| formula | theory | remark | adsorption energy at the step's foot, from the free atom (negative if bound) [eV] |
|---|---|---|---|
| single gold adatom at the B-type step edge, with its triangular microfacet, on copper (111) | r2SCAN+rVV10 | this method missed its lab check on metal adatoms | -4.151 |